Computed values

With PW91, we obtain for rhombohedral MgCdInGa3O8 (R3m) (remark: doubtful) a harmonic mean of the directional hole effective masses of 3.663 mₑ.

Calculations on a neutral lutetium vacancy in CsCl-type LuAu (supercell of 32 atoms) with DFT (PBE) yield an average outward breathing displacement of the defect's nearest neighbours of 0.151 Å and a maximum atomic displacement in the host lattice of 0.157 Å.

Calculations on a vacancy-ordered double perovskite Cs2PtI6(111) slab (6.5-Å-thick slab) with DFT (PBE) yield an E_vac − E_CBM of 4.40 eV.

With DFT (PBE), we obtain for a zinc-blende InN(110) slab (7.1-Å-thick slab) an E_surf of 1.26 J/m^2.